First-principles data

1. stetindite (CeSiO<sub>4</sub>), element: O, hole: whole: r2SCAN, with a whole hole first inflection point of the O K-edge with a full core hole 529.4 eV, position of the first O K-edge XANES peak (full core hole) 529.8 eV, O K-edge XANES first-peak cross section (full core hole) 0.323 Mb, position of the oxygen K-edge absorption maximum in the full core-hole (FCH) approximation 535.7 eV